Calculated properties

When TiTaCo2Al4 (No. 25) (+0.75% equibiaxial strain in (010)) is calculated with DFT (PBEsol), the average DOS within approximately ±0.2 eV of the Fermi level is 0.447 states/eV per atom, the elastic strain energy is 1.316 meV/atom and the ⟨σ_∥⟩ (tension positive) is 2.044 GPa. We ran DFT (LDA) on TaPt4S6Se4 (No. 156) and found that its average DOS within approximately ±0.4 eV of the Fermi level is 0.240 states/eV per atom.